Computed values

PtGeO (Pca21) by mBJ => average electron effective mass 0.32 m₀
Fe₂Mn₃Ni (P3m1, no. 156) by PET-OMat-S (machine-learned potential) => lowest Γ-point phonon frequency excluding acoustic modes (imaginary reported as negative) 72.97 cm^-1
ordered In₀.₆Ga₀.₄As (C2, no. 5), under biaxial strain of +1.2% in the (100) plane by PET-OMat-S (machine-learned potential) => elastic strain energy 2.156 meV/atom, average in-plane stress (tensile positive) 1.031 GPa
Mn₃Zn₁₁ (Immm, no. 71), under biaxial strain of -3% in the (001) plane by MACE-MPA-0 (machine-learned potential) => V/N 14.3 Å^3/atom
C₆Ti₂V₃W (C2/m, no. 12) by TASK => N(E) within ~0.4 eV of EF 0.390 states/eV per atom
Bi₂O₆SrTi (R3, no. 146), pressurized to 6 GPa by HSE06+BSE => lowest direct exciton binding energy 0.423 eV, lowest bright exciton energy 3.656 eV, n(589 nm) with excitonic effects 2.672
ordered CaAl₁.₅Ga₂.₅ (C222, no. 21) by optPBE-vdW => E_form -0.37 eV atom⁻¹
NaNCO (Cmcm) by r2SCAN+rVV10 => V/N 13.8 Å^3/atom
elemental ruthenium (Ru) (Pm3̄n, no. 223) by PET-OMat-S (machine-learned potential) (remark: doubtful: the cell is unstable against strain in DFT) => elastic modulus C11 451.8 GPa, elastic modulus C12 192.9 GPa, elastic modulus C44 -186.6 GPa
Ru3Ni (Imm2) by SevenNet-0 (machine-learned potential) => lowest Γ-point phonon frequency excluding acoustic modes (imaginary reported as negative) 59.75 cm^-1
Nb2Ni (Fmmm), on the lattice of Nb2Pd by HSE06 => compression modulus 133 GPa
CuGa₂Sc₂ (Amm2, no. 38) by MACE-MPA-0 (machine-learned potential) => Hill-averaged shear modulus GH 47.63 GPa, aggregate Young's modulus Y (VRH) 119.2 GPa, ν (Hill average) 0.252, polycrystalline longitudinal elastic wave velocity vl 5.099 km s⁻¹, transverse acoustic velocity vT in polycrystalline form 2.938 km s⁻¹, Debye characteristic temperature from elastic data 373.2 K